Calculated properties

crystal; space group; case; theory; remark; result
A15 Ta3Pt; -; -; optPBE-vdW; -; density of electronic states g(E) within roughly 0.4 eV on either side of the Fermi level 1.007 states/eV per atom
ZrRuCo2B; P4/mmm; neutral Co vacancy, 30-atom cell; DFT (PBEsol); -; "density of electronic states g(E) within roughly 0.4 eV on either side of the Fermi level 0.585 states/eV per atom; spin polarisation in the vicinity of the Fermi level -14.87 %; cell spin magnetic moment 3.463 μB; maximum atom-resolved spin moment 0.471 μB"
PtAlO4; I4_1md; neutral vacancy on the Pt sublattice, 24-atom cell; HSE06 hybrid DFT; -; density of electronic states g(E) within roughly 0.4 eV on either side of the Fermi level 0.369 states/eV per atom
La2InGe2; P4/mbm; -; DFT (PBEsol); -; density of electronic states g(E) within roughly 0.4 eV on either side of the Fermi level 0.475 states/eV per atom
Sc3Ru3BP2; P-62m; Cu substituting for Ru, 16.7% Cu; HSE06 hybrid DFT; -; density of electronic states g(E) within roughly 0.4 eV on either side of the Fermi level 0.213 states/eV per atom
TiNbZn2; P4/mmm; neutral C interstitial, 32-atom cell; DFT (PBEsol); -; density of electronic states g(E) within roughly 0.4 eV on either side of the Fermi level 0.657 states/eV per atom
NbCo4Cu; F-43m; Ir substituting for Co, 1 in 16; DFT (PBEsol); -; "density of electronic states g(E) within roughly 0.4 eV on either side of the Fermi level 1.228 states/eV per atom; spin polarisation in the vicinity of the Fermi level -44.77 %; cell spin magnetic moment 10.63 μB; maximum atom-resolved spin moment 0.856 μB"
La3Ru2Zn9; C2/m; Y substituting for La (17-fold site), 1 in 6; r²SCAN+D3(BJ); -; density of electronic states g(E) within roughly 0.4 eV on either side of the Fermi level 0.588 states/eV per atom
ordered Mg0.5Cd0.5Te; C2/m; neutral vacancy on the Te sublattice (next to 4 Cd and 2 Mg), 48-atom cell; HSE06 hybrid DFT; -; density of electronic states g(E) within roughly 0.4 eV on either side of the Fermi level 0.089 states/eV per atom
ScPt2Zn; P63/mmc; neutral Sc-on-Pt antisite, 32-atom cell; r²SCAN+SOC; -; density of electronic states g(E) within roughly 0.4 eV on either side of the Fermi level 0.433 states/eV per atom
Cr2FeRhN; P4/mmm; -; DFT (PBEsol); doubtful; "density of electronic states g(E) within roughly 0.4 eV on either side of the Fermi level 1.140 states/eV per atom; spin polarisation in the vicinity of the Fermi level 17.43 %; maximum atom-resolved spin moment 1.357 μB"
TaIr3; R-3m; Nb substituting for Ta (site 1 of 2), 1 in 12; v2-sregTM; -; density of electronic states g(E) within roughly 0.4 eV on either side of the Fermi level 0.401 states/eV per atom
iron monosilicide (FeSi); Pm-3m; -; DFT-LDA; doubtful; density of electronic states g(E) within roughly 0.4 eV on either side of the Fermi level 0.503 states/eV per atom
Y2Rh3Si; P6_3/mmc; -; vdW-DF-C09; -; density of electronic states g(E) within roughly 0.4 eV on either side of the Fermi level 0.517 states/eV per atom
Sc4AuCu2Ga; R-3m; -; HSE06 hybrid DFT; -; density of electronic states g(E) within roughly 0.4 eV on either side of the Fermi level 0.505 states/eV per atom
VNb2TaC4; P4/mmm; Hf substituting for Nb, 1 in 8; DFT (PBEsol); doubtful: the cells may differ in a second way, such as a distortion that only some of them made, so their differences needn't come from the stated change; density of electronic states g(E) within roughly 0.4 eV on either side of the Fermi level 0.436 states/eV per atom